HfSnWSe6 (P1) by r2SCAN+rVV10 -> calculated minimum direct band gap 0.37 eV
Hf-Sn compound HfSn3 (Cmmm) by r²SCAN -> density 8.60 g/cm3, energy relative to competing phases 44 meV per atom, cohesive energy Ec 4.19 eV/atom, total DOS at the Fermi energy 0.33 per eV per atom
lanthanum molybdenum nitride LaMoN3 (Pna21), (100) surface by r²SCAN -> valence band maximum below the vacuum level 5.6 eV
titanium ruthenium boride TiRu3B2 (Pm) by r²SCAN -> density 9.04 g/cm3, energy relative to competing phases 1 meV per atom, cohesive energy Ec 6.55 eV/atom, total DOS at the Fermi energy 0.27 per eV per atom
gallium vanadium oxide Ga3VO7 (C2) by r²SCAN -> bulk modulus K 143 GPa
Ca-W-Al compound Ca2WAl (Pmma) by r²SCAN -> density 4.14 g/cm3, energy relative to competing phases 78 meV per atom, cohesive energy Ec 4.01 eV/atom, total DOS at the Fermi energy 0.80 per eV per atom
molybdenum selenide MoSe (P63/m) by r2SCAN+rVV10 -> magnetization M 0.0 μB/atom
In2TeSe2 (I41md) by HSE -> calculated minimum direct band gap 2.20 eV